Simulation summary

Si2H6 adsorbed on methylated amorphous SiO2 (a model of SiOCH), with 2.8 Si-CH3 and 1.4 OH per nm² (1.45 nm² cell) was studied in rev-vdW-DF2//r2SCAN+rVV10 (remark: not checked against measurements; one patch of a glass that a learned potential made; the slab may have a lower form), where its adsorption energy of the intact molecule, negative when bound equals -0.42 eV.